First-principles data

rev-vdW-DF2 gives half-Heusler GdPdBi a formation energy of -0.9 eV/atom. revTPSS gives RbBO2 (R-3c) a formation energy of -2.3 eV/atom. In experiments on RbBO2 (R-3c), the formation enthalpy is -971 kJ/mol, or -2.516 eV/atom (298 K). r2SCAN+D3 gives Li2SO4·H2O (P2_1) a formation energy of -1.8 eV/atom. In the lab, Li2SO4·H2O (P21) shows a formation enthalpy of -414.8 kcal/mol for Li2SO4(H2O) (298 K). B3LYP gives PrPt intermetallic (Pnma) a formation energy of -1.4 eV/atom. As measured, PrPt (Cmcm) has a formation enthalpy of -206.9 kJ/mol (298 K, high temperature calorimetry). RPBE gives cadmium ferrite (CdFe2O4) a formation energy of -1.0 eV/atom. In the lab, CdFe2O4 (Fd-3m) shows a formation enthalpy of -1065 kJ/mol, or -1.5769 eV/atom (298 K). r2SCAN+rVV10, corrected for spin-orbit coupling predicts that BaPd(IO3)4 (P1) has a formation energy of -0.8 eV/atom. HSEsol gives layered LiVO2 a formation energy of -2.6 eV/atom. GGA-PBEsol gives HfAu intermetallic (P4/nmm) a formation energy of -0.6 eV/atom. GGA-PBEsol predicts that alpha-ThC2 (C2/c) has a formation energy of -0.2 eV/atom. As measured, it has a formation enthalpy of -117 kJ/mol, or -0.404 eV/atom (α, monoclinic). AM05 predicts that Cr2N (P-31m) has a formation energy of -0.5 eV/atom. In the lab, it shows a formation enthalpy of -30.5 kcal/mol (298 K). PBE0 predicts that BaNd2Ti3O10 (barium neodymium titanium oxide) (P2_1/m) (remark: it relaxed far from the starting structure) has a formation energy of -3.4 eV/atom. optB88-vdW gives defect stannite HgIn2Te4 a formation energy of -0.3 eV/atom.